First-principles data

With r²SCAN+rVV10 shifted to the HSE06 gap, we obtain for Na2MnGe2Se6 (I4/mcm) a refractive index at long wavelengths of 2.44, an electronic permittivity of 5.94, a refractive index at 589 nm of 2.67, a birefringence at long wavelengths of 0.282, a birefringence at 589 nm of 0.345 and an onset of direct absorption at 1 per μm of 2.50 eV.
Calculations on (HCl)2(SeCl4) (C2/c) with r²SCAN+rVV10 shifted to the HSE06 gap yield a refractive index at long wavelengths of 2.02, an electronic permittivity of 4.10, a refractive index at 589 nm of 2.13, a birefringence at long wavelengths of 0.171, a birefringence at 589 nm of 0.218 and a Abbe number of 12.
With r²SCAN+rVV10 shifted to the HSE06 gap, we obtain for Au1 Se2 Sr1 Te1 Y1 (No. 63) a refractive index at long wavelengths of 2.79, an electronic permittivity of 7.77, a refractive index at 589 nm of 3.15, a birefringence at long wavelengths of 0.077, a birefringence at 589 nm of 0.147 and an onset of direct absorption at 1 per μm of 1.82 eV.
Calculations on CsCuCdO2 (P2/c) with r²SCAN shifted to the HSE06 gap yield a refractive index at long wavelengths of 2.01, an electronic permittivity of 4.02, a refractive index at 589 nm of 2.09, a birefringence at long wavelengths of 0.147, a birefringence at 589 nm of 0.185 and a Abbe number of 15.
Calculations on Ba4PdTaO8 (Cmmm) with r²SCAN shifted to the HSE06 gap yield a refractive index at long wavelengths of 2.23, an electronic permittivity of 4.97, a refractive index at 589 nm of 2.46, a birefringence at long wavelengths of 0.080, a birefringence at 589 nm of 0.299 and an onset of direct absorption at 1 per μm of 2.56 eV.
With r²SCAN+U shifted to the HSE06 gap, we obtain for As1 Cs1 F6 Fe1 (No. 5) a refractive index at long wavelengths of 1.53, an electronic permittivity of 2.34, a refractive index at 589 nm of 1.55, a birefringence at long wavelengths of 0.073, a birefringence at 589 nm of 0.079 and a Abbe number of 43.
Calculations on AgBiSnSe$_{3}$ (silver bismuth tin selenide) (No. 11) with r²SCAN+rVV10 shifted to the HSE06 gap yield a refractive index at long wavelengths of 4.02, an electronic permittivity of 16.1, a refractive index at 589 nm of 5.64, a birefringence at long wavelengths of 0.639, a birefringence at 589 nm of 1.744 and an onset of direct absorption at 1 per μm of 1.40 eV.
With r²SCAN shifted to the HSE06 gap, we obtain for Li$_{5}$PaO$_{5}$ (lithium protactinium oxide) (No. 12) a refractive index at long wavelengths of 1.78, an electronic permittivity of 3.17, a refractive index at 589 nm of 1.81, a birefringence at long wavelengths of 0.036, a birefringence at 589 nm of 0.038 and a Abbe number of 40.
Calculations on Sr$_{3}$CeNp$_{2}$N$_{6}$ (strontium cerium neptunium nitride) (No. 12) with r²SCAN shifted to the HSE06 gap yield a refractive index at long wavelengths of 2.92, an electronic permittivity of 8.51, a refractive index at 589 nm of 2.48, a birefringence at long wavelengths of 0.349, a birefringence at 589 nm of 0.128 and an onset of direct absorption at 1 per μm of 1.20 eV.
With r²SCAN+U+rVV10 shifted to the HSE06 gap, we obtain for Fr$_{2}$NiBr$_{5}$ (francium nickel bromide) (No. 107) a refractive index at long wavelengths of 2.39, an electronic permittivity of 5.71, a refractive index at 589 nm of 1.47, a birefringence at long wavelengths of 0.530, a birefringence at 589 nm of 0.200 and an onset of direct absorption at 1 per μm of 1.06 eV.
Calculations on C$_{20}$H$_{16}$Cl$_{6}$N$_{4}$O$_{4}$ (No. 2) with r²SCAN+rVV10 shifted to the HSE06 gap yield a refractive index at long wavelengths of 1.95, an electronic permittivity of 3.82, a refractive index at 589 nm of 2.02, a birefringence at long wavelengths of 0.521, a birefringence at 589 nm of 1.165 and an onset of direct absorption at 1 per μm of 1.52 eV.
Calculations on Fr$_{2}$KBr$_{3}$ (francium potassium bromide) (No. 164) with r²SCAN+rVV10 shifted to the HSE06 gap yield a refractive index at long wavelengths of 1.65, an electronic permittivity of 2.73, a refractive index at 589 nm of 1.68, a birefringence at long wavelengths of 0.007, a birefringence at 589 nm of 0.008 and a Abbe number of 37.